First-principles data

At the r2SCAN, from the optical spectrum level, Ba3Bi4O12Rb (R-3c) shows an intraband plasma frequency of 3.69 eV.
At the r2SCAN, from the optical spectrum level, B2Lu3N4 (Immm) shows an intraband plasma frequency of 3.14 eV.
According to r2SCAN, from the optical spectrum, BiSn2Te2 (R3m) has an intraband plasma frequency of 5.74 eV.
According to r2SCAN+rVV10, from the optical spectrum, Te2Tl (P-3m1) has an intraband plasma frequency of 7.35 eV.
According to r2SCAN, from the optical spectrum, BaP2Pd2 (I4/mmm) has an intraband plasma frequency of 4.73 eV.
At the r2SCAN, from the optical spectrum level, NbPY (Pnma) shows an intraband plasma frequency of 2.70 eV.
According to r2SCAN+rVV10, from the optical spectrum, NaTe6Zr2 (Pmm2) has an intraband plasma frequency of 4.10 eV.
According to PBEsol, from the optical spectrum, LiMgIn2 (I4/mmm) (wavelength: 300, thickness: 10) has an intraband plasma frequency of 8.29 eV.